Simulation summary

Formula & Space group & Case & Functional & Remark & Result \\
\hline
cubic In$_2$O$_3$ & - & H–O complex (H$_{\mathrm{i}}$–O$_{\mathrm{i}}$), spin state with total moment 1 μB for defect charge +2 and 0 μB for defect charge +1, metastable form of the defect at charge +2 & DD-r2SCAN & the pair isn't bound at some charges; from an extrapolated curve; such values missed their lab check & reorganization energy in charge state +2, from the optimized geometry of charge state +1 1.24 eV; S (q = +2, from the q = +1 geometry) 33 \\
wurtzite AlN & - & Mg–vacancy complex (Mg$_{\mathrm{Al}}$–V$_{\mathrm{Al}}$), spin-polarized, total moment 2 μB at charge state 0 and 3 μB at charge state -1 & HSE06 hybrid DFT & the spin is unsure; may be a broken-symmetry spin state; such values missed their lab check & reorganization energy in charge state 0, from the optimized geometry of charge state -1 0.46 eV; S (q = 0, from the q = -1 geometry) 7.0; accepting-mode phonon energy ħΩ for charge state 0, along the 0/-1 configuration coordinate 51 meV; reorganization energy in charge state -1, from the optimized geometry of charge state 0 0.45 eV; S (q = -1, from the q = 0 geometry) 6.9; accepting-mode phonon energy ħΩ for charge state -1, along the 0/-1 configuration coordinate 50 meV \\
Si-I & - & In–Cr complex (In$_{\mathrm{Si}}$–Cr$_{\mathrm{i}}$), spin-polarized, total moment 4 μB at charge state +1 and 5 μB at charge state 0 & HISS & such values missed their lab check & reorganization energy in charge state +1, from the optimized geometry of charge state 0 0.10 eV; S (q = +1, from the q = 0 geometry) 5.7; accepting-mode phonon energy ħΩ for charge state +1, along the +1/0 configuration coordinate 18 meV; reorganization energy in charge state 0, from the optimized geometry of charge state +1 0.10 eV; S (q = 0, from the q = +1 geometry) 5.8; accepting-mode phonon energy ħΩ for charge state 0, along the +1/0 configuration coordinate 17 meV \\
alpha-quartz SiO$_2$ & No. 154 & F–vacancy complex (F$_{\mathrm{O}}$–V$_{\mathrm{O}}$), spin state with total moment 1 μB for defect charge +2 and 0 μB for defect charge +1, metastable form of the defect at charge +1 & r2SCAN meta-GGA & one charge is never the lowest (negative U); the pair isn't bound at some charges; such values missed their lab check & reorganization energy in charge state +2, from the optimized geometry of charge state +1 1.57 eV; S (q = +2, from the q = +1 geometry) 36; accepting-mode phonon energy ħΩ for charge state +2, along the +2/+1 configuration coordinate 38 meV; reorganization energy in charge state +1, from the optimized geometry of charge state +2 1.84 eV; S (q = +1, from the q = +2 geometry) 52; accepting-mode phonon energy ħΩ for charge state +1, along the +2/+1 configuration coordinate 31 meV \\
wurtzite ZnO & P63mc & Ga on Zn's site next to a vacancy of O, net spin 0 μB at charge +3 and 1 μB at charge +2, in a metastable form at charge +3 & r2SCAN meta-GGA & one charge is never the lowest (negative U); the pair isn't bound at some charges; from an extrapolated curve; such values missed their lab check & reorganization energy in charge state +2, from the optimized geometry of charge state +3 1.12 eV; S (q = +2, from the q = +3 geometry) 55 \\
zinc-blende Ge$_{0.5}$Si$_{0.5}$ & - & substitutional Au impurity at the Si site & HSE06 hybrid DFT & unreliable, as a larger cell changes the relaxation energy greatly & E$_{rel}$ (h⁺ capture at q = -1) 0.12 eV \\
ordered Hf$_{0.5}$Zr$_{0.5}$O$_2$ & No. 7 & Sc–vacancy complex (Sc$_{\mathrm{Hf}}$–V$_{\mathrm{O}}$), O site, CN = 2 Hf + 1 Zr, ⟨d⟩ = 2.11 Å, M = 0 μB (q = +1) and 1 μB (q = 0) & DD-r2SCAN & such values missed their lab check & reorganization energy in charge state +1, from the optimized geometry of charge state 0 1.16 eV; S (q = +1, from the q = 0 geometry) 32; accepting-mode phonon energy ħΩ for charge state +1, along the +1/0 configuration coordinate 30 meV; reorganization energy in charge state 0, from the optimized geometry of charge state +1 1.12 eV; S (q = 0, from the q = +1 geometry) 31; accepting-mode phonon energy ħΩ for charge state 0, along the +1/0 configuration coordinate 30 meV \\
4H-SiC & P63mc & Mg on Si's site next to Si on C's site, on the quasi-cubic site of C and the quasi-cubic site of Si, net spin 1 μB at charge +3 and 2 μB at charge +2 & DD-r2SCAN & it has rearranged away from the named sites; one charge is never the lowest (negative U); such values missed their lab check & reorganization energy in charge state +3, from the optimized geometry of charge state +2 0.50 eV; reorganization energy in charge state +2, from the optimized geometry of charge state +3 0.73 eV \\
cubic diamond (C) & - & B–vacancy complex (B$_{\mathrm{C}}$–V$_{\mathrm{C}}$), spin-polarized, total moment 1 μB at charge state 0 and 2 μB at charge state -1 & HISS & such values missed their lab check & reorganization energy in charge state 0, from the optimized geometry of charge state -1 0.19 eV; S (q = 0, from the q = -1 geometry) 2.7; accepting-mode phonon energy ħΩ for charge state 0, along the 0/-1 configuration coordinate 71 meV; reorganization energy in charge state -1, from the optimized geometry of charge state 0 0.18 eV; S (q = -1, from the q = 0 geometry) 2.7; accepting-mode phonon energy ħΩ for charge state -1, along the 0/-1 configuration coordinate 68 meV \\
rutile SnO$_2$ & No. 136 & substitutional Re impurity at the Sn site, spin-polarized, total moment 1 μB at charge state +2 and 2 μB at charge state +1 & HSE06 hybrid DFT & such values missed their lab check & reorganization energy in charge state +2, from the optimized geometry of charge state +1 0.86 eV; S (q = +2, from the q = +1 geometry) 15; accepting-mode phonon energy ħΩ for charge state +2, along the +2/+1 configuration coordinate 50 meV; reorganization energy in charge state +1, from the optimized geometry of charge state +2 0.82 eV; S (q = +1, from the q = +2 geometry) 15; accepting-mode phonon energy ħΩ for charge state +1, along the +2/+1 configuration coordinate 48 meV \\
wurtzite GaN & - & Fe–vacancy complex (Fe$_{\mathrm{Ga}}$–V$_{\mathrm{N}}$), spin-polarized, total moment 4 μB at charge state +2 and 5 μB at charge state +1 & HSE06 hybrid DFT & such values missed their lab check & reorganization energy in charge state +2, from the optimized geometry of charge state +1 0.92 eV; S (q = +2, from the q = +1 geometry) 57; accepting-mode phonon energy ħΩ for charge state +2, along the +2/+1 configuration coordinate 14 meV; reorganization energy in charge state +1, from the optimized geometry of charge state +2 1.05 eV; S (q = +1, from the q = +2 geometry) 45; accepting-mode phonon energy ħΩ for charge state +1, along the +2/+1 configuration coordinate 21 meV \\
monoclinic ZrO2 & P21/c & interstitial N, net spin 1 μB at charge 0 and 0 μB at charge -1, in a metastable form at charge 0 & HSE06 hybrid DFT & one charge is never the lowest (negative U); such values missed their lab check & reorganization energy in charge state 0, from the optimized geometry of charge state -1 1.51 eV; S (q = 0, from the q = -1 geometry) 43; accepting-mode phonon energy ħΩ for charge state 0, along the 0/-1 configuration coordinate 31 meV; reorganization energy in charge state -1, from the optimized geometry of charge state 0 1.53 eV; S (q = -1, from the q = 0 geometry) 36; accepting-mode phonon energy ħΩ for charge state -1, along the 0/-1 configuration coordinate 39 meV \\
beta-Ga$_2$O$_3$ & No. 12 & F–vacancy complex (F$_{\mathrm{O}}$–V$_{\mathrm{Ga}}$), Ga site with 4 O neighbours at a mean 1.84 Å and O site with 3 Ga neighbours at a mean 1.91 Å, magnetic moment 3 μ_B at q = +1 and 2 μ_B at q = 0, metastable configuration at q = +1 & HSE06 hybrid DFT & from an extrapolated curve; such values missed their lab check & reorganization energy in charge state +1, from the optimized geometry of charge state 0 1.03 eV; S (q = +1, from the q = 0 geometry) 26 \\
α-Al$_2$O$_3$ & - & substitutional N impurity at the O site, spin-polarized, total moment 1 μB at charge state +4 and 0 μB at charge state +3 & HISS & it has rearranged away from the named sites; the same atoms are lower as another defect; an unsure charge correction; such values missed their lab check & reorganization energy in charge state +4, from the optimized geometry of charge state +3 1.89 eV; S (q = +4, from the q = +3 geometry) 29; accepting-mode phonon energy ħΩ for charge state +4, along the +4/+3 configuration coordinate 60 meV; reorganization energy in charge state +3, from the optimized geometry of charge state +4 2.01 eV; S (q = +3, from the q = +4 geometry) 30; accepting-mode phonon energy ħΩ for charge state +3, along the +4/+3 configuration coordinate 61 meV \\
BN & F-43m & Fe on B's site, net spin 5 μB at charge 0 and 4 μB at charge -1 & r2SCAN meta-GGA & such values missed their lab check & reorganization energy in charge state 0, from the optimized geometry of charge state -1 0.37 eV; S (q = 0, from the q = -1 geometry) 2.7; accepting-mode phonon energy ħΩ for charge state 0, along the 0/-1 configuration coordinate 123 meV; reorganization energy in charge state -1, from the optimized geometry of charge state 0 0.37 eV; S (q = -1, from the q = 0 geometry) 2.7; accepting-mode phonon energy ħΩ for charge state -1, along the 0/-1 configuration coordinate 126 meV \\
zinc-blende GaAs & - & substitutional Ag impurity at the Ga site, spin-polarized, total moment 1 μB at charge state -1 and 0 μB at charge state -2 & HSE06 hybrid DFT & such values missed their lab check & reorganization energy in charge state -1, from the optimized geometry of charge state -2 0.10 eV; S (q = -1, from the q = -2 geometry) 7.1; accepting-mode phonon energy ħΩ for charge state -1, along the -1/-2 configuration coordinate 13 meV; reorganization energy in charge state -2, from the optimized geometry of charge state -1 0.11 eV; S (q = -2, from the q = -1 geometry) 7.7; accepting-mode phonon energy ħΩ for charge state -2, along the -1/-2 configuration coordinate 14 meV \\